At the PET-OMat-S (machine-learned potential) level, the Fe1 Pd5(010) surface (Cmmm, No. 65) (22.9 Å film) shows a surface energy per unit area of 1.47 J m-2.
At the PBEsol level, the (010) surface of V2Pt3Pd (Cmmm) (11.4 Å film) shows a work function φ of 5.07 eV.
At the HSE06 level, the Co1 Cu2 Pt2(112̄0) surface (R3m, No. 160) (6.7 Å film) shows a calculated band gap of 0.00 eV.
At the HSE06 level, the (11-20) surface of RuNiCu2 (R3m) (6.4 Å film) (remark: doubtful: it includes the strain energy of another functional's geometry) shows a surface energy per unit area of 1.55 J m-2.
At the HSE06 level, the Al1 Fe1 Ni4(100) surface (C2/m, No. 12) (7.6 Å film) shows an average DOS within approximately ±0.2 eV of the Fermi level of 0.310 states/eV per atom, a spin polarisation near the Fermi level of -9.92 % and a highest spin magnetic moment among all atomic sites of 3.362 μB.
According to HSE06, the Fe1 Pd1 Sb4(001) surface (P2₁/c, No. 14) (9.6 Å film) has a work function φ of 4.44 eV.
At the r2SCAN+D3(BJ) level, the neutral gallium vacancy in Ga1 Ge1 Se1 (R3̄m, No. 166) (24-atom cell) shows a calculated maximum bandgap in the neighbourhood of the Fermi energy of 0.518 eV and a calculated E_gap (HOMO-LUMO) of 0.000 eV.
At the r2SCAN+rVV10 level, the Ca1 Ni1 Sb2(100) surface (P4/nmm, No. 129) (4.3 Å film) shows a work function φ of 4.46 eV.